At the r2SCAN level, an O atom (neighbours Ga at 1.88 Å (which has 4 O), Ga at 1.89 Å (4 O), In at 2.17 Å (5 O); H at 2.22 Å; 2.22 Å from the defect) at interstitial H (charge 0; as H on metal; nearest metals Zn at 1.8 Å, Ga at 2.1 Å, Ga at 2.4 Å, Ga at 2.6 Å and Ga at 3.3 Å) in a-InGaZnO4 obtained at a quenching rate of 3 K ps⁻¹ (remark: a learned potential made the glass; the structure isn't a minimum in HSE06; this form is never the stable one in HSE06) shows an integrated s spin density within the atom's PAW sphere of 0.004 electrons and a p spin population ρp inside the atom's PAW sphere of 0.068 electrons.